Calculated properties

When Ga8Sb7N in F-43m, no. 216 is calculated with r2SCAN+rVV10, harmonic, the lowest optical phonon frequency ω_opt(Γ) in r2SCAN (< 0 if imaginary) is 40 cm-1, the r2SCAN wavenumber of the highest optical mode at Γ excluding the non-analytical term is 370 cm-1, the lowest cell-doubling phonon frequency (r2SCAN, negative if imaginary) is 35 cm-1, the frequency of the most unstable phonon mode from r2SCAN (negative, or 0 if all modes are stable) is 0 cm-1, the r²SCAN maximum phonon frequency ω_max is 376 cm-1 and the mean phonon wavenumber at the r²SCAN level is 156 cm-1.
We ran r2SCAN+rVV10, harmonic on Cu15Te8 in P3m1, no. 156 (element: Cu) and found that its lowest optical phonon frequency ω_opt(Γ) in r2SCAN (< 0 if imaginary) is 39 cm-1, its r2SCAN wavenumber of the highest optical mode at Γ excluding the non-analytical term is 214 cm-1, its lowest cell-doubling phonon frequency (r2SCAN, negative if imaginary) is 28 cm-1, its frequency of the most unstable phonon mode from r2SCAN (negative, or 0 if all modes are stable) is 0 cm-1, its r²SCAN maximum phonon frequency ω_max is 215 cm-1 and its mean phonon wavenumber at the r²SCAN level is 120 cm-1.
When Hf5AgSn3 in P63/mcm is calculated with r2SCAN, harmonic, the lowest optical phonon frequency ω_opt(Γ) in r2SCAN (< 0 if imaginary) is 33 cm-1, the r2SCAN wavenumber of the highest optical mode at Γ excluding the non-analytical term is 194 cm-1, the lowest cell-doubling phonon frequency (r2SCAN, negative if imaginary) is 8 cm-1 and the r²SCAN maximum phonon frequency ω_max is 194 cm-1.
We ran r2SCAN, harmonic on Pr7Ni8AlBi8 in F-43m, no. 216 and found that its lowest optical phonon frequency ω_opt(Γ) in r2SCAN (< 0 if imaginary) is 42 cm-1, its r2SCAN wavenumber of the highest optical mode at Γ excluding the non-analytical term is 225 cm-1, its lowest cell-doubling phonon frequency (r2SCAN, negative if imaginary) is 22 cm-1, its frequency of the most unstable phonon mode from r2SCAN (negative, or 0 if all modes are stable) is 0 cm-1, its r²SCAN maximum phonon frequency ω_max is 231 cm-1 and its mean phonon wavenumber at the r²SCAN level is 117 cm-1.
When Hf2Te in C2/m, no. 12 is calculated with r2SCAN, harmonic, the lowest optical phonon frequency ω_opt(Γ) in r2SCAN (< 0 if imaginary) is 45 cm-1, the r2SCAN wavenumber of the highest optical mode at Γ excluding the non-analytical term is 181 cm-1, the lowest cell-doubling phonon frequency (r2SCAN, negative if imaginary) is 27 cm-1, the frequency of the most unstable phonon mode from r2SCAN (negative, or 0 if all modes are stable) is 0 cm-1, the r²SCAN maximum phonon frequency ω_max is 184 cm-1 and the mean phonon wavenumber at the r²SCAN level is 117 cm-1.
We ran r2SCAN+rVV10, harmonic on CdAlAsSe in R3m, no. 160 and found that its lowest optical phonon frequency ω_opt(Γ) in r2SCAN (< 0 if imaginary) is 49 cm-1, its r2SCAN wavenumber of the highest optical mode at Γ excluding the non-analytical term is 394 cm-1, its lowest cell-doubling phonon frequency (r2SCAN, negative if imaginary) is 4 cm-1, its frequency of the most unstable phonon mode from r2SCAN (negative, or 0 if all modes are stable) is 0 cm-1, its r²SCAN maximum phonon frequency ω_max is 398 cm-1 and its mean phonon wavenumber at the r²SCAN level is 160 cm-1.